Simulation summary

1. Cd2Sn4Zn2O7N (space group P1), close pair: r2SCAN+D3(BJ) (remark: doubtful: the reference from which the result counts may be unsound) pair interaction energy E_int (negative values indicate attraction) 0.197 eV
2. (11-20)-oriented SrPdAs surface (space group P63/mmc, no. 194), 6.4 Å film: HISS electronic density of states near the Fermi level (within about 0.2 eV) 0.478 states/eV per atom
3. (001)-oriented Ti3Al surface (space group Pmmn, no. 59), 10.1 Å film: BLYP (remark: doubtful: it includes the strain energy of another functional's geometry) γ_surf 1.7 J/m^2
4. CuSnSb (space group F-43m, no. 216), Zn on the Cu site, 1 in 8: r2SCAN calculated E_LUMO − E_HOMO 0.000 eV
5. (10-10)-oriented YbNiAl surface (space group P-62m, no. 189), 5.7 Å film: r2SCAN calculated Eg 0.0 eV
6. KTaO3 (space group C2/m, no. 12), Zr on the Ta site, 1 in 6: optB88-vdW calculated largest gap near EF 3.125 eV, calculated E_LUMO − E_HOMO 0.797 eV; vs experiment: undoped KTaO3 (Pm-3m): band gap 3.4 eV
7. TaIr2Ga (space group I4/mmm): r2SCAN-L cell volume per atom 15 Å³/atom
8. SrPb2O2Cl2 (space group C2/m, no. 12): r2SCAN (remark: doubtful: it includes the strain energy of another functional's geometry) enthalpy of formation -1.9 eV atom⁻¹
9. Hf2TiCu4Si4 (space group C2/m), neutral Ti-on-Cu antisite, 33-atom cell: r2SCAN electronic density of states near the Fermi level (within about 0.4 eV) 0.418 states/eV per atom
10. Ta3W2C5 (space group Immm, no. 71): BEEF-vdW (remark: doubtful: it includes the strain energy of another functional's geometry) enthalpy of formation -0.3 eV atom⁻¹
11. Sc2CF2 (space group R-3m, no. 166), 2D form, 3 layers: r2SCAN+D3(BJ) cleavage energy 0.3 J/m^2
12. MgSn4Te5 (space group R-3m): HSE06 (remark: doubtful: the gap is so narrow that the bands may be inverted) electron band mass 0.13 m0